- Lu3FeSb in Pm-3m, no. 221: OFR2 computed E_g 0.00 eV
- Cd3ZnS2Te2 in R3m, no. 160: r²SCAN computed E_g 0.54 eV
- K3Na6As2P in Immm, no. 71, -1.5% (010) biaxial strain: PBEsol+D3 computed E_g 0.66 eV
- Al3PSb2 in P3m1, no. 156: r²SCAN computed E_g 0.71 eV